Computed values

According to DFT-PBE, Au on Pd(100) at −2% strain, at 330 K and 0.5 ML/s has a terrace diffusion barrier of 0.553 eV and an activation barrier for downward interlayer transport of 0.483 eV. At the DFT-PBE level, Cu/Pd(100) (ε = −2%, T = 365 K, F = 0.5 ML/s) shows a terrace diffusion barrier of 0.634 eV and an activation barrier for downward interlayer transport of 0.487 eV. According to DFT-PBE, silver deposited at 0.5 monolayers per second on the (100) face of silver at 270 K and +2% strain has a terrace diffusion barrier of 0.469 eV and an activation barrier for downward interlayer transport of 0.453 eV.